DFT results

DFT-r2SCAN predicts that the (0001) surface of CeTh7O16 (R-3m) (remark: with the H2O split) has an adsorption energy (E_ads) of H2O of -0.76 eV. DFT-HSE06 gives orthorhombic Cu2SSe2Si (Cmc21) a calculated direct band gap of 2.14 eV and a calculated E_g (with SOC) of 1.89 eV. DFT-r2SCAN predicts that orthorhombic Hf3Sc5 (Amm2) has a mass density of 6.70 g/cm3, an E_coh of 4.87 eV per atom and a N(E_F) of 1.306 per eV per atom. DFT-r2SCAN predicts that TlYW2O8 (I-4) has a volume of 14 Å³/atom. DFT-r2SCAN gives monoclinic Hf5N9Rb2Ta (Cm) a magnetization M of 0.0 μB/atom. r²SCAN+U+rVV10 predicts that monoclinic CuH4MgO4 (P21/c) has a formation energy from the elements of -1.4 eV per atom. DFT-r2SCAN predicts that cubic KPt3 (Pm-3m) has a magnetization M of 0.0 μB/atom. HSE06, as a correction to r²SCAN+U+rVV10 gives the (010) surface of beta′-lithium nickel phosphate a HSE06 ionization potential of 8.83 eV and a hybrid-functional (HSE06) electron affinity at the most stable facet of 3.72 eV. r²SCAN+U predicts that orthorhombic CuO16V3Y4 (C222) has a mass density of 4.27 g/cm3, an energy above the lowest-energy combination of other phases of 127 meV atom⁻¹ and a N(E_F) of 0.12 per eV per atom. r²SCAN, for its lowest face predicts that CaAuC4 (Pmma) has a γ_s of 0.21 J/m² and a Φ of 3.06 eV. DFT-r2SCAN predicts that CsCo4O8 (P63/mmc) (remark: the magnetic order is undecided) has a largest atomic magnetic moment of 0.90 Bohr magnetons, a saturation magnetization of 0.06 T, an unsigned degree of spin polarisation at E_F of 100 % and a magnetic energy difference ΔE = E_other − E_FM (lowest-energy other order) of -13 meV per magnetic atom. DFT-HSE06 predicts that monoclinic Al2CaGd2Li4N6 (C2/m) has a calculated direct band gap of 3.19 eV and a calculated E_g (with SOC) of 3.16 eV. DFT-r2SCAN predicts that monoclinic B2BiNa3O6 (P21/c) has a bulk modulus B_0 of 54 GPa. DFT-PBEsol gives BaCuSi (P213) a mass density of 5.46 g/cm3 and a N(E_F) of 0.48 per eV per atom. DFT (LDA) predicts that orthorhombic nickel selenide (NiSe) (Cmcm) has a bulk modulus B_0 of 104 GPa. DFT-r2SCAN gives tetragonal As4Li2Zn5 (P-42m) a magnetization M of 0.0 μB/atom. r²SCAN+rVV10 gives orthorhombic CdK2O2 (Pbcn) a calculated bandgap of 1.8 eV. DFT-r2SCAN predicts that tetragonal AlLi8 (I4/mmm) has a mass density of 0.80 g/cm3, an energy above the lowest-energy combination of other phases of 27 meV atom⁻¹, an E_coh of 1.83 eV per atom and a N(E_F) of 0.44 per eV per atom. DFT-r2SCAN predicts that tetragonal AsFe10Ge4K (P4/m) has a magnetization M of 1.6 μB/atom. DFT-HSE06 gives trigonal B6CoDy5O18 (P-3) (remark: 4f levels left out) a calculated bandgap of 4.2 eV. r²SCAN+rVV10 gives monoclinic boron monoselenide (BSe) (C2/m) a mass density of 4.48 g/cm3, an energy above the lowest-energy combination of other phases of -53 meV atom⁻¹ and an E_coh of 4.74 eV per atom. r²SCAN+rVV10 predicts that tetragonal CsFeTe2 (I4/mcm) has a bulk modulus B_0 of 21 GPa. DFT-r2SCAN predicts that rhombohedral Hf15N15O9Ti (R3) (remark: the magnetic order is undecided) has a largest atomic magnetic moment of 0.70 Bohr magnetons, a saturation magnetization of 0.02 T and a magnetic energy difference ΔE = E_other − E_FM (lowest-energy other order) of 0.0 meV per magnetic atom. DFT-r2SCAN gives hexagonal Hf2In2N (P-6m2) a mass density of 10.64 g/cm3, an energy above the lowest-energy combination of other phases of 40 meV atom⁻¹ and a N(E_F) of 0.34 per eV per atom. r²SCAN+rVV10 predicts that Cs3K(TeO3)2 (P-3m1) has a formation energy from the elements of -1.7 eV per atom. DFT (LDA) gives WC-type vanadium nitride a formation energy from the elements of -1.6 eV per atom. Experimentally, VN (B1, Fm-3m) has a formation enthalpy of -217.3 kJ/mol, or -1.126 eV/atom. DFT-HSE06 predicts that orthorhombic K2O2Sn (P212121) has a calculated direct band gap of 3.18 eV and a calculated E_g (with SOC) of 3.17 eV. DFT-r2SCAN predicts that Ni4Pt5 (I4/mmm) has a magnetization M of 0.6 μB/atom. DFT-r2SCAN gives Cs5Mo4AsO16 (P-1) a magnetization M of 0.0 μB/atom. r²SCAN+rVV10 gives Co3CuGa4 (P4/mmm) a bulk modulus B_0 of 172 GPa. r²SCAN+rVV10 predicts that triclinic As22MoSe24Te12V (P1) (remark: the magnetic order is undecided) has a largest atomic magnetic moment of 2.06 Bohr magnetons, a saturation magnetization of 0.04 T and a magnetic energy difference ΔE = E_other − E_FM (lowest-energy other order) of 0.0 meV per magnetic atom. r²SCAN+rVV10 gives orthorhombic PdPt2S3Sn3 (Pca21) a bulk modulus B_0 of 125 GPa.